Calculated properties

Crystal, Space group, System, Method, Remark, Result
La2Zn2BN3, Pmmn, -, r²SCAN, -, net magnetization 0.0 μB per atom
ordered In0.6Al0.4N, Pna21, -, r²SCAN, -, V/N 13 Å3/atom
Fe5AgSe2, P4/mmm, -, r²SCAN+rVV10, the magnetic order is undecided, highest magnetic moment on any atom 3.09 μ_B; J_s 1.23 T; absolute value of the spin polarization at E_F 51 %; min(E_non-FM) − E_FM 0.0 meV per magnetic atom
Al2WO6, P-31m, -, HSE06, -, calculated energy band gap 3.8 eV
SnMoO4, C2, -, r²SCAN, -, net magnetization 0.0 μB per atom
SnTeO4, Pna21, -, r²SCAN+rVV10, -, net magnetization 0.0 μB per atom
SrPt2, Fd-3m, -, r²SCAN, -, formation energy per atom -0.9 eV/atom
Hf2SiN4, Pca21, -, r²SCAN+rVV10, -, formation energy per atom -1.7 eV/atom
InMoO3, R3c, start: HSE06, spin-polarised G0W0 from HSE06 (with r²SCAN+U's spin-orbit coupling added), -, "QP band gap E_g (G0W0/HSE06, with SOC) 1.69 eV; conduction-band-edge exchange splitting ΔE_ex (G₀W₀/HSE06 + SOC) 0.24 eV; offset of the lowest unoccupied d level above the conduction band edge from HSE06-based G₀W₀ including spin-orbit coupling 1.85 eV"
MoGe3P5, P-3m1, -, r²SCAN+rVV10, -, mass density 4.30 g/cm³; energy relative to the most stable decomposition products 76 meV atom⁻¹; cohesive energy per atom 4.15 eV/atom
NiCr2GeO6, R3, -, r²SCAN+U, -, highest magnetic moment on any atom 2.42 μ_B; J_s 0.00 T; min(E_non-FM) − E_FM -54 meV per magnetic atom
IrTaNbO7, P1, -, r²SCAN+rVV10, -, mass density 8.32 g/cm³; energy relative to the most stable decomposition products 89 meV atom⁻¹; cohesive energy per atom 6.59 eV/atom